First-principles data

crystal  space group  case  method  remark  result
tetragonal CuZnAl₄(1 0 0) slab  I422  film thickness 9.1 Å  PBEsol  -  DOS near E_F (about ±0.2 eV) 0.392 states/eV per atom
CaF2-type PtAl₂  -  -  LDA  -  DOS near E_F (about ±0.2 eV) 0.398 states/eV per atom; mean Fermi velocity ⟨v_F⟩ 9.840 10⁵ m/s
rhombohedral TaNbC₂(101̄0) slab  R3̄m  film thickness 3.6 Å  PBEsol  -  DOS near E_F (about ±0.2 eV) 0.485 states/eV per atom
Mn2ZnAl  P4/mmm  (110) surface, 5.7 Å film  LDA  -  DOS near E_F (about ±0.2 eV) 0.816 states/eV per atom; spin polarization near the Fermi level -26.38 %; largest single-site spin moment (m_max) 3.489 μ_B
W5Mo  Cmmm  (010) surface, 9.0 Å film  r2SCAN+SOC  -  DOS near E_F (about ±0.2 eV) 0.633 states/eV per atom
tetragonal PtCoGeSi(1 1 0) slab  P4mm  film thickness 9.3 Å  vdW-DF-C09  -  DOS near E_F (about ±0.2 eV) 0.669 states/eV per atom
rhombohedral GeSb₂Se₄(101̄1) slab  R3̄m  film thickness 10.6 Å  PBE  doubtful  DOS near E_F (about ±0.2 eV) 0.415 states/eV per atom
cubic Au(1 1 1) slab  Im3̄m  film thickness 4.8 Å  PBE  doubtful  DOS near E_F (about ±0.2 eV) 0.220 states/eV per atom
rhombohedral BaHfCCl(112̄0) slab  R3m  film thickness 5.4 Å  PBE  -  DOS near E_F (about ±0.2 eV) 0.373 states/eV per atom
hexagonal close-packed Zn(0001) slab  -  film thickness 20.9 Å  revPBE  -  DOS near E_F (about ±0.2 eV) 0.190 states/eV per atom
orthorhombic HfTiGe₂  Amm2  -  PBEsol  -  DOS near E_F (about ±0.2 eV) 0.453 states/eV per atom; mean Fermi velocity ⟨v_F⟩ 4.075 10⁵ m/s
tetragonal ZrHfN₂(1 1 0) slab  P4/mmm  film thickness 9.0 Å  PBEsol  -  DOS near E_F (about ±0.2 eV) 0.396 states/eV per atom
TaSnS2  P63/mmc  -  PBEsol  -  DOS near E_F (about ±0.2 eV) 0.295 states/eV per atom
monoclinic HfTi₃N₄(0 1 0) slab  C2/m  film thickness 7.6 Å  PBE  -  DOS near E_F (about ±0.2 eV) 0.554 states/eV per atom
RuAl2N3  Pmmn  (010) surface, 6.2 Å film  PBE  -  DOS near E_F (about ±0.2 eV) 0.571 states/eV per atom
CrB-type NbB  Cmcm  (001) surface, 9.5 Å film  PBEsol  -  DOS near E_F (about ±0.2 eV) 0.308 states/eV per atom